Simulation summary

With r2SCAN with HSE06 band edges, we obtain for the point defect P_i in α-aluminum oxide [R-3c] (remark: a lower state may be missing; the guest may have taken a host atom's site; the host's gap may be too narrow) a charge-state transition level (3−/−) referenced to the VBM of 6.24 eV and a charge-state transition level (3−/−) under the CBM of 1.87 eV. Calculations on a near-interface Si2O≡Si• center with added Cl in HfSiO4/Si(001) (0.6 Å inside the Si from interface 2, where its bottom (001) surface meets HfSiO4) with HSE06 (remark: one site in one model) yield a total spin magnetic moment (q = 0) of 0.00 μ_B, a d_min of the Cl atom (bond to Si, q = 0) of 2.081 angstrom and an IAO charge of the Cl atom, charge state 0 of -0.28 e. With PBEsol, we obtain for the point defect Cl_O in corundum-type gallium(III) oxide (charge state +1) a shortest Cl–Ga distance around Cl (×2) of 2.22 angstrom, a stretching force constant between chlorine and each of its 2 nearest gallium atoms of 7.5 eV/Å², a distance from Cl to each of its 3rd to 4th closest Ga neighbors of 2.37 angstrom and a Cl–Ga stretching force constant for the 3rd to 4th nearest Ga atoms of 3.8 eV/Å². Calculations on the gas–solid reaction WOF4(g) + 2 Al(CH3)3(g) → W(s) + 2 Al(CH3)F2(g) + CO(g) + 3 CH4(g), written per WOF4 molecule with rev-vdW-DF2 (remark: this method missed its lab check, putting depositions too far uphill) yield a ΔE_elec of reaction of -3.30 eV, a free energy change of the reaction at 200 °C, 1 bar of each gas of -4.97 eV, a free energy change of the reaction at 300 °C, 1 bar of each gas of -5.30 eV and a free energy change of the reaction at 400 °C, 1 bar of each gas of -5.63 eV. Calculations on a C atom (in C9H17N2O3Zr; bonded to H, 2 C and Zr; C-C 1.38 to 1.42 Å, C-Zr 2.53 Å) of the adsorbed product of the step O-Zr(C5H5)(NMe2)2* + O3 → O-Zr(NMe2)2(C5H5O3)* (earlier: ZrCp(NMe2)3 binds at O-H and loses NMe2 as HNMe2) on α-cristobalite SiO2(101) with 4.9 single silanols per nm² (coverage 0.61 per nm²) with r2SCAN ΔSCF on r2SCAN+rVV10 geometries (remark: its lab check passed, but had no case like this; the product may have lower forms; less sure, as electrons probably drifted into a level that the hole pulls down) yield a C 1s BE (vs. E_vac of the adsorbate-free surface, one-point calibration to experiment) of 291.04 eV. With PBEsol, we obtain for rock-salt CaO with 4 Ba for Ca in 16 formula units (one quasi-random cell, stress-free, space group P1, pseudocubic axes a ≤ b ≤ c, single domain at 0 K and fixed strain) (remark: the same calculation in r2SCAN+rVV10 missed its lab check) a mean static dielectric constant ε0 of 25.8, a static dielectric tensor component εaa of 27.3, a b-axis static dielectric constant of 25.9 and a static permittivity parallel to the c axis of 24.1. With DD-RSH-CAM, we obtain for Ir on Ga's site in zinc-blende GaSb [F-43m] (remark: a charge may not be stable) a highest stable charge state of 1 e and a lowest charge state that is stable of -2 e. With r2SCAN, we obtain for interstitial Ni in amorphous ZnSnO3 (net charge +3, Fermi energy at midgap, cell average over ground-state sites) (remark: not checked against measurements; a learned potential made the glass; charge or spin leaves the guest in some cells) an E_sol (ref. bulk Ni) of -0.60 eV and an insertion energy relative to an isolated Ni atom of -5.19 eV. Calculations on Ti2AlN [P63/mmc] (MAX-phase structure, in tension along [2-1-10], other stresses relaxed) with r2SCAN (remark: past the first instability in r2SCAN) yield a d(Al–Al) (most elongated Al–Al bond, tensile strain ε = 20%) of 3.571 angstrom, a d(Al–Al) (most elongated Al–Al bond, tensile strain ε = 22.5%) of 3.646 angstrom, a d(Al–Al) (most elongated Al–Al bond, tensile strain ε = 25%) of 3.720 angstrom and a d(Al–Al) (most elongated Al–Al bond, tensile strain ε = 26.2%) of 3.757 angstrom. With PBEsol on rescaled r2SCAN geometries, we obtain for an additional C atom in a-Ti42C17N41 (one model cell, saddle point controlling the easiest unbounded migration path, neighbouring C (1.36 Å) and Ti (2.00, 2.01, 2.22 Å), no ZPE) (remark: not checked against measurements; the glass itself settled at a saddle, which makes this unsure; an unconverged hop may be higher; exchange with the host's own atoms wasn't searched, and may be easier; for H in metallic glasses such barriers are mostly above the measured ones; a learned potential made the glass) a solution energy plus diffusion barrier per atom, from diamond of 3.25 eV. Calculations on AlH(CH3)Cl adsorbed on η2-CuAl(001) terminated by Al and Cu (axes b < c < a) with rev-vdW-DF2 (remark: this method missed its lab check on binding energies) yield an adsorption free energy in the harmonic approximation at 200 °C and 10 Pa of -0.69 eV, an adsorption free energy in the harmonic approximation at 300 °C and 10 Pa of -0.42 eV and an adsorption free energy in the harmonic approximation at 400 °C and 10 Pa of -0.15 eV. With HSE06 at r2SCAN's lattice, we obtain for interstitial O next to interstitial O in HfO2 [Pca21] (charge 0, at a 3-fold site of O, C1 symmetry) a shortest O–O bond length at the defect of 1.422 angstrom and a 2nd-shortest O-O bond length at the defect of 1.425 angstrom. With DD-RSH-CAM, we obtain for the point defect Pt_i in ordered In0.25Al0.75As [P-43m] (ordered phase of the alloy) (remark: a lower state may be missing; this method missed its lab check on levels) a FWHM at 300 K of the luminescence from electron capture by a centre of charge +1 of 0.36 eV. With RPBE, we obtain for H migration along the fcc Cu Σ11 (113)[1-10] symmetric tilt GB (remark: the same calculation in r2SCAN missed its lab check) a substitutional hydrogen energy relative to the most stable hydrogen state there of 0.68 eV and an energy of H in the interstitial position above its ground-state configuration there of 0.00 eV. Calculations on the band of the antisymmetric C-H stretch of CH3 bonded to three Ru (2 modes per cell) at the reacting site before the step Me* → CH2* + H* (earlier: Me is adsorbed alone) on bare (0001)-oriented Ru (cell area 1.0 nm²) with rev-vdW-DF2 yield a mean length of the bonds involved in the stretch of 1.126 angstrom. Calculations on the point defect Cr_Pd in palladium silicide [P-62m] (most favorable crystallographically distinct site, rich conditions limited only by the pure elements or spontaneous vacancies, no other intermetallics or compounds included) with RPBE on r2SCAN geometries (remark: not checked against measurements) yield a dissolution energy of Cr from bulk Cr (Pd-rich) of 1.10 eV and a dissolution energy of Cr from bulk Cr (Si-rich) of 0.11 eV. Calculations on a Ga atom (bonded to 5 O; 3.84 Å from the defect) at interstitial H (charge -1; as H on metal; nearest metals Ga at 1.6 Å, Ga at 1.6 Å, Ga at 2.5 Å, Ga at 3.1 Å and Ga at 3.3 Å) in In-Ga-Zn oxide (amorphous, 1:4:1 metal atomic ratio) with r2SCAN (remark: such values missed their lab check; a learned potential made the glass; usually not the lowest form at this charge; includes a lasting rearrangement of the glass) yield a ⁷¹Ga quadrupole coupling C_Q (eQV_zz/h) of 16.9 MHz and a quadrupolar asymmetry of 0.87. With RPBE//r2SCAN+rVV10, we obtain for the etch step *TaCl + *Cl → TaCl2(g) (the Ta is an adatom, and takes Cl from the terrace) on Ta(110) whose terrace holds 0.8 Cl atoms per nm² (1.23 nm² surface cell) (remark: not checked against measurements; its electronic state is in doubt; the open-shell product is less sure) an energy of reaction with the products at infinite separation of 4.27 eV. With r2SCAN, we obtain for an In atom (bonded to 5 O; 3.99 Å from the defect) at an O vacancy holding one H (charge +1; as H on metal; the missing O was bonded to 1 Ga and 3 Zn; nearest metals Zn at 1.6 Å, Ga at 2.3 Å, Zn at 2.5 Å, Ga at 3.0 Å and Zn at 3.2 Å) in In-Ga-Zn oxide (amorphous, 1:3:6 metal atomic ratio) (remark: such values missed their lab check, which had only other elements; a learned potential made the glass) a ¹¹⁵In NQCC (C_Q) of 296 MHz and a quadrupolar asymmetry of 0.52. Calculations on a nearest-neighbor Al_Si–Al_Si pair in β-silicon nitride [P6_3/m] (most stable geometry for each charge state) with DD-r2SCAN (remark: the pair may not be bound; its two charges lie on unlike sites or axes; not checked against measurements) yield a charge-state transition level (2−/−) referenced to the VBM of 2.20 eV, a linear pressure coefficient of ε(-1/-2) − E_VBM of 0 meV/GPa and a shift per unit pressure of the (-1/-2) trap depth measured from the conduction band edge, EC − ET of 14 meV/GPa. Calculations on an individual Sb adatom at the Hf(0001) B-step with triangular microfacets with transition-state theory on PBEsol (remark: the same calculation in r2SCAN+rVV10 missed its lab check on barriers; the prefactor is assumed, and may be tenfold off) yield a per-path rate constant for interlayer exchange down the step at 25 °C of 5.4e+10 s⁻¹. Calculations on a nearest-neighbor In_Cd–P_Te pair in zinc-blende cadmium telluride [F-43m] (charge 0, C3v symmetry, local vibrational mode: the highest of 2, mainly a stretch of In-P) with r2SCAN yield a fraction of the mode's kinetic energy localized on the defect's P atom of 0.87, a mode kinetic energy fraction on In at 2.52 Å from the defect's P of 0.12 and an angle of the mode eigenvector to a ⟨111⟩ axis at the defect's phosphorus atom of 0 °. Calculations on the reaction SiH3CH3* → CH3* + SiH3* on Ni-terminated δ-Ni2Si(100) (axes b < a < c) precovered with 2.9 PF3 per nm² (surface cell area 1.05 nm²) with harmonic transition-state theory on rev-vdW-DF2 (remark: this method missed its lab check on clean surfaces' barriers; it may split as it lands; the barrier may be too high, as the path starts above the reactants' lowest state; the layer rearranges into a higher form than its reference, and a lower one may exist) yield a log10 of the forward rate constant in s⁻¹ at 200 °C of -1.2, a log10 of the forward rate constant in s⁻¹ at 300 °C of 1.2 and a log10 of the forward rate constant in s⁻¹ at 400 °C of 2.9. With r2SCAN, we obtain for an O atom (bonded to 3 In at 2.05 to 2.16 Å) in In-Ga-Zn oxide (amorphous, 5:1:6 metal atomic ratio) (quenched structure 5, no defects) (remark: such values missed their lab check; a learned potential made the glass) a ¹⁷O quadrupolar coupling constant C_Q of 5.62 MHz and a quadrupolar asymmetry of 0.37. Calculations on the fragmentation of surface-bound Al(CH3CH(CH2)CH3)(Cp) into the adsorbates Al(Cp) and CH3CH(CH2)CH3 on RuAl(110) terminated by aluminum and ruthenium with optB88-vdW//rev-vdW-DF2 (remark: the same calculation in rev-vdW-DF2 missed its lab check; an adsorbate's ring lies on the surface, and has nearly left its metal; the barrier may be far too high, as the top wasn't joined to the reactant; no saddle, as the path falls straight to the products) yield a top of the proposed energy profile, referenced to the adsorbed reactant of 0.84 eV. Calculations on a single Nb adatom on bare Si(100), with buckled dimers (p(2×2)) with r2SCAN+rVV10 (remark: this method missed its lab check on metal adatoms) yield an adatom adsorption energy, E_ads = E(slab+atom) − E(slab) − E(atom) of -5.746 eV. Calculations on TiI4 on the Si-terminated (111) facet of TiSi2 (C54 structure) after preadsorption of 8.8 CH3 per nm² (surface cell area 1.36 nm²) with rev-vdW-DF2 (remark: this method missed its lab check on clean surfaces; the surface itself rearranges; may include a further rebuilding of the surface) yield an energy of adsorption (negative = exothermic) of -0.61 eV. Calculations on the gas-phase conversion of PtF6 to Pt(PH2)F5 via protonolysis by PH3 with release of HF with PBE0-D3(BJ)//ωB97X-D3(BJ) (remark: the same calculation in ωB97M-V missed its lab check on transition metals' reaction enthalpies; a species has a lower, rearranged form; strong spin-orbit coupling is left out; a species is a high-lying triplet, not what would really form) yield a reaction enthalpy ΔHr (298 K) of -229.6 kJ mol⁻¹. Calculations on the etch step (*AsH)(*F)GaF2 → the surface without it + GaF3(g) (GaF3 leaving; once the site has reacted with 3 HF) on clean GaAs(110) surface (1.35 nm² surface cell) with r2SCAN+rVV10 yield a ΔZPE of reaction to the separated products of -0.04 eV. Calculations on an As vacancy in the interface region of Al2O3 on As-terminated GaAs(001) (d = 0.7 Å from interface 1 on the GaAs side, upper GaAs (001) face with As termination contacting Al2O3, 2×Al + 2×Ga coordination) with HSE06 (remark: one site in one model; includes a wider rearrangement of the stack; the defect moves or rebonds away from this site; this method missed its lab check) yield an ε(0/-1) − E_VBM, GaAs of 0.37 eV, a (0/-1) charge transition level below the CBM of GaAs of 0.88 eV, an E(0/-1) − EV, with EV of amorphous Al2O3 of 4.36 eV and a trap level (0/-1) below EC of a-Al2O3 of 1.08 eV. With r2SCAN + one-dimensional multiphonon theory with HSE06 coupling, we obtain for S on Zn's site in zinc-blende ZnS [F-43m] (net spin 0 μB at charge 0 and 1 μB at charge -1) (remark: a lower electronic state was found; the carrier changes its orbital on the way; one vibration describes it poorly; from an extrapolated curve; such values missed their lab check badly, and real capture can be far faster) a direct multiphonon electron capture cross-section at 300 K, charge state 0 of 9.4e-16 cm². With G0W0@ωB97X-D3(BJ)//ωB97X-D3(BJ), we obtain for gaseous WO(OMe) (name: methoxooxotungsten) (remark: not checked against measurements) a binding energy of occupied level 1, counted from the highest, with levels of like energy grouped of 8.6 eV, a binding energy of occupied level 2, counted from the highest, with levels of like energy grouped of 8.7 eV, a binding energy of occupied level 3, counted from the highest, with levels of like energy grouped of 9.0 eV, a binding energy of occupied level 4, counted from the highest, with levels of like energy grouped of 11.4 eV, a binding energy of occupied level 5, counted from the highest, with levels of like energy grouped of 11.8 eV and a binding energy of occupied level 6, counted from the highest, with levels of like energy grouped of 12.1 eV.